Computed values

monoclinic Al(NH$_{3}$)$_{2}$I$_{3}$ [#12] by r2SCAN shifted to the HSE06 gap + SOC -> lowest photon energy with direct absorption coefficient α$_{dir}$ ≥ 1 μm⁻¹ 3.54 eV, calculated absorption threshold measured from the band-gap energy 0.38 eV, lowest photon energy with direct absorption coefficient α$_{dir}$ ≥ 10 μm⁻¹ 4.82 eV, coefficient of direct absorption for 589 nm light 0.00 per μm, ideal solar cell efficiency η (thickness L = 0.5 μm, direct absorption) 1.1 %
orthorhombic GeO$_{2}$ (germanium(IV) oxide) [#20] by r2SCAN shifted to the HSE06 gap -> lowest photon energy with direct absorption coefficient α$_{dir}$ ≥ 1 μm⁻¹ 6.07 eV, calculated absorption threshold measured from the band-gap energy 0.57 eV, lowest photon energy with direct absorption coefficient α$_{dir}$ ≥ 10 μm⁻¹ 6.41 eV, coefficient of direct absorption for 589 nm light 0.00 per μm, ideal solar cell efficiency η (thickness L = 0.5 μm, direct absorption) 0.0 %
KDyMgBr₆ [P3̄1c] by r2SCAN+rVV10 shifted to the HSE06 gap (remark: 4f levels left out) -> lowest photon energy with direct absorption coefficient α$_{dir}$ ≥ 1 μm⁻¹ 5.69 eV, calculated absorption threshold measured from the band-gap energy 0.10 eV, lowest photon energy with direct absorption coefficient α$_{dir}$ ≥ 10 μm⁻¹ 5.77 eV, coefficient of direct absorption for 589 nm light 0.00 per μm, ideal solar cell efficiency η (thickness L = 0.5 μm, direct absorption) 0.0 %
rhombohedral barium cobalt protactinium oxide (Ba$_{2}$Co$_{2}$PaO$_{6}$) [#166] by r2SCAN+U shifted to the HSE06 gap -> lowest photon energy with direct absorption coefficient α$_{dir}$ ≥ 1 μm⁻¹ 3.31 eV, calculated absorption threshold measured from the band-gap energy 0.14 eV, lowest photon energy with direct absorption coefficient α$_{dir}$ ≥ 10 μm⁻¹ 3.48 eV, coefficient of direct absorption for 589 nm light 0.00 per μm, ideal solar cell efficiency η (thickness L = 0.5 μm, direct absorption) 2.3 %
C26H24CdF2N8O10 [P-1] by r2SCAN+rVV10 shifted to the HSE06 gap -> lowest photon energy with direct absorption coefficient α$_{dir}$ ≥ 1 μm⁻¹ 4.19 eV, calculated absorption threshold measured from the band-gap energy 0.03 eV, lowest photon energy with direct absorption coefficient α$_{dir}$ ≥ 10 μm⁻¹ 4.24 eV, coefficient of direct absorption for 589 nm light 0.00 per μm, ideal solar cell efficiency η (thickness L = 0.5 μm, direct absorption) 0.0 %
trigonal Ba$_{5}$O$_{4}$(OH)$_{2}$ [#164] by r2SCAN+rVV10 shifted to the HSE06 gap -> lowest photon energy with direct absorption coefficient α$_{dir}$ ≥ 1 μm⁻¹ 3.87 eV, calculated absorption threshold measured from the band-gap energy 0.21 eV, lowest photon energy with direct absorption coefficient α$_{dir}$ ≥ 10 μm⁻¹ 4.97 eV, coefficient of direct absorption for 589 nm light 0.00 per μm, ideal solar cell efficiency η (thickness L = 0.5 μm, direct absorption) 0.1 %
K2NaV5O14·5H2O [P-1] by r2SCAN shifted to the HSE06 gap -> lowest photon energy with direct absorption coefficient α$_{dir}$ ≥ 1 μm⁻¹ 3.75 eV, calculated absorption threshold measured from the band-gap energy 0.01 eV, lowest photon energy with direct absorption coefficient α$_{dir}$ ≥ 10 μm⁻¹ 3.83 eV, coefficient of direct absorption for 589 nm light 0.00 per μm, ideal solar cell efficiency η (thickness L = 0.5 μm, direct absorption) 0.4 %
FrPaBr6 [R-3m] by r2SCAN+rVV10 shifted to the HSE06 gap -> lowest photon energy with direct absorption coefficient α$_{dir}$ ≥ 1 μm⁻¹ 3.60 eV, calculated absorption threshold measured from the band-gap energy 0.25 eV, lowest photon energy with direct absorption coefficient α$_{dir}$ ≥ 10 μm⁻¹ 3.66 eV, coefficient of direct absorption for 589 nm light 0.00 per μm, ideal solar cell efficiency η (thickness L = 0.5 μm, direct absorption) 0.9 %
K2CeTa5O15 [P4/mbm] by r2SCAN+U shifted to the HSE06 gap -> lowest photon energy with direct absorption coefficient α$_{dir}$ ≥ 1 μm⁻¹ 5.16 eV, calculated absorption threshold measured from the band-gap energy 2.41 eV, lowest photon energy with direct absorption coefficient α$_{dir}$ ≥ 10 μm⁻¹ 5.42 eV, coefficient of direct absorption for 589 nm light 0.00 per μm, ideal solar cell efficiency η (thickness L = 0.5 μm, direct absorption) 1.6 %
Rb2Pd(NO2)2Cl2 [Cmce] by r2SCAN shifted to the HSE06 gap -> lowest photon energy with direct absorption coefficient α$_{dir}$ ≥ 1 μm⁻¹ 3.29 eV, calculated absorption threshold measured from the band-gap energy 0.08 eV, lowest photon energy with direct absorption coefficient α$_{dir}$ ≥ 10 μm⁻¹ 3.33 eV, coefficient of direct absorption for 589 nm light 0.00 per μm, ideal solar cell efficiency η (thickness L = 0.5 μm, direct absorption) 2.2 %
LiTlPbCl6 [P-31c] by r2SCAN+rVV10 shifted to the HSE06 gap -> lowest photon energy with direct absorption coefficient α$_{dir}$ ≥ 1 μm⁻¹ 2.88 eV, calculated absorption threshold measured from the band-gap energy 0.09 eV, lowest photon energy with direct absorption coefficient α$_{dir}$ ≥ 10 μm⁻¹ 3.03 eV, coefficient of direct absorption for 589 nm light 0.00 per μm, ideal solar cell efficiency η (thickness L = 0.5 μm, direct absorption) 5.7 %
orthorhombic C$_{3}$H$_{3}$O$_{2}$Br [#36] by r2SCAN+rVV10 shifted to the HSE06 gap -> lowest photon energy with direct absorption coefficient α$_{dir}$ ≥ 1 μm⁻¹ 4.07 eV, calculated absorption threshold measured from the band-gap energy 0.06 eV, lowest photon energy with direct absorption coefficient α$_{dir}$ ≥ 10 μm⁻¹ 4.07 eV, coefficient of direct absorption for 589 nm light 0.00 per μm, ideal solar cell efficiency η (thickness L = 0.5 μm, direct absorption) 0.0 %
orthorhombic sodium silver titanium fluoride (Na$_{2}$AgTiF$_{8}$) [#65] by r2SCAN shifted to the HSE06 gap -> lowest photon energy with direct absorption coefficient α$_{dir}$ ≥ 1 μm⁻¹ 3.05 eV, calculated absorption threshold measured from the band-gap energy 0.04 eV, lowest photon energy with direct absorption coefficient α$_{dir}$ ≥ 10 μm⁻¹ 3.05 eV, coefficient of direct absorption for 589 nm light 0.00 per μm, ideal solar cell efficiency η (thickness L = 0.5 μm, direct absorption) 1.6 %
monoclinic cesium titanium tin chloride (CsTiSnCl$_{6}$) [#5] by r2SCAN+U+rVV10 shifted to the HSE06 gap -> lowest photon energy with direct absorption coefficient α$_{dir}$ ≥ 1 μm⁻¹ 2.80 eV, calculated absorption threshold measured from the band-gap energy 0.05 eV, lowest photon energy with direct absorption coefficient α$_{dir}$ ≥ 10 μm⁻¹ 3.49 eV, coefficient of direct absorption for 589 nm light 0.00 per μm, ideal solar cell efficiency η (thickness L = 0.5 μm, direct absorption) 4.0 %
Na2Mn3Cl8 [C2/m] by r2SCAN+U shifted to the HSE06 gap -> lowest photon energy with direct absorption coefficient α$_{dir}$ ≥ 1 μm⁻¹ 5.41 eV, calculated absorption threshold measured from the band-gap energy 0.27 eV, lowest photon energy with direct absorption coefficient α$_{dir}$ ≥ 10 μm⁻¹ 6.42 eV, coefficient of direct absorption for 589 nm light 0.00 per μm, ideal solar cell efficiency η (thickness L = 0.5 μm, direct absorption) 0.0 %
monoclinic KPuO$_{3}$Cl [#11] by r2SCAN shifted to the HSE06 gap -> lowest photon energy with direct absorption coefficient α$_{dir}$ ≥ 1 μm⁻¹ 2.85 eV, calculated absorption threshold measured from the band-gap energy 0.00 eV, lowest photon energy with direct absorption coefficient α$_{dir}$ ≥ 10 μm⁻¹ 2.89 eV, coefficient of direct absorption for 589 nm light 0.00 per μm, ideal solar cell efficiency η (thickness L = 0.5 μm, direct absorption) 6.4 %
monoclinic Cs$_{2}$K$_{2}$B$_{10}$O$_{17}$ [#15] by r2SCAN shifted to the HSE06 gap -> lowest photon energy with direct absorption coefficient α$_{dir}$ ≥ 1 μm⁻¹ 7.32 eV, calculated absorption threshold measured from the band-gap energy 0.97 eV, lowest photon energy with direct absorption coefficient α$_{dir}$ ≥ 10 μm⁻¹ 8.32 eV, coefficient of direct absorption for 589 nm light 0.00 per μm, ideal solar cell efficiency η (thickness L = 0.5 μm, direct absorption) 0.0 %
FrKTl2Cl8 [I-4] by r2SCAN+rVV10 shifted to the HSE06 gap -> lowest photon energy with direct absorption coefficient α$_{dir}$ ≥ 1 μm⁻¹ 3.77 eV, calculated absorption threshold measured from the band-gap energy 0.01 eV, lowest photon energy with direct absorption coefficient α$_{dir}$ ≥ 10 μm⁻¹ 4.11 eV, coefficient of direct absorption for 589 nm light 0.00 per μm, ideal solar cell efficiency η (thickness L = 0.5 μm, direct absorption) 0.3 %
monoclinic lithium thallium strontium bromide (LiTlSrBr$_{4}$) [#11] by r2SCAN+rVV10 shifted to the HSE06 gap -> lowest photon energy with direct absorption coefficient α$_{dir}$ ≥ 1 μm⁻¹ 5.20 eV, calculated absorption threshold measured from the band-gap energy 0.29 eV, lowest photon energy with direct absorption coefficient α$_{dir}$ ≥ 10 μm⁻¹ 5.31 eV, coefficient of direct absorption for 589 nm light 0.00 per μm, ideal solar cell efficiency η (thickness L = 0.5 μm, direct absorption) 0.0 %
monoclinic thallium titanium vanadium fluoride (TlTiVF$_{6}$) [#15] by r2SCAN+U shifted to the HSE06 gap -> lowest photon energy with direct absorption coefficient α$_{dir}$ ≥ 1 μm⁻¹ 2.82 eV, calculated absorption threshold measured from the band-gap energy 0.01 eV, lowest photon energy with direct absorption coefficient α$_{dir}$ ≥ 10 μm⁻¹ 6.40 eV, coefficient of direct absorption for 589 nm light 0.00 per μm, ideal solar cell efficiency η (thickness L = 0.5 μm, direct absorption) 2.7 %
triclinic iron vanadium molybdenum oxide (FeVMoO$_{7}$) [#2] by r2SCAN+U shifted to the HSE06 gap -> lowest photon energy with direct absorption coefficient α$_{dir}$ ≥ 1 μm⁻¹ 3.77 eV, calculated absorption threshold measured from the band-gap energy 0.07 eV, lowest photon energy with direct absorption coefficient α$_{dir}$ ≥ 10 μm⁻¹ 4.03 eV, coefficient of direct absorption for 589 nm light 0.00 per μm, ideal solar cell efficiency η (thickness L = 0.5 μm, direct absorption) 0.3 %
cadmium metagermanate perovskite [#62] by r2SCAN shifted to the HSE06 gap -> lowest photon energy with direct absorption coefficient α$_{dir}$ ≥ 1 μm⁻¹ 3.93 eV, calculated absorption threshold measured from the band-gap energy 0.99 eV, lowest photon energy with direct absorption coefficient α$_{dir}$ ≥ 10 μm⁻¹ 4.52 eV, coefficient of direct absorption for 589 nm light 0.00 per μm, ideal solar cell efficiency η (thickness L = 0.5 μm, direct absorption) 0.3 %
In3TaO7 [P-1] by r2SCAN shifted to the HSE06 gap -> lowest photon energy with direct absorption coefficient α$_{dir}$ ≥ 1 μm⁻¹ 3.49 eV, calculated absorption threshold measured from the band-gap energy 0.39 eV, lowest photon energy with direct absorption coefficient α$_{dir}$ ≥ 10 μm⁻¹ 4.48 eV, coefficient of direct absorption for 589 nm light 0.00 per μm, ideal solar cell efficiency η (thickness L = 0.5 μm, direct absorption) 1.5 %
trigonal potassium lithium platinum chloride (KLiPtCl$_{6}$) [#149] by r2SCAN+rVV10 shifted to the HSE06 gap -> lowest photon energy with direct absorption coefficient α$_{dir}$ ≥ 1 μm⁻¹ 3.53 eV, calculated absorption threshold measured from the band-gap energy 0.07 eV, lowest photon energy with direct absorption coefficient α$_{dir}$ ≥ 10 μm⁻¹ 3.65 eV, coefficient of direct absorption for 589 nm light 0.00 per μm, ideal solar cell efficiency η (thickness L = 0.5 μm, direct absorption) 1.2 %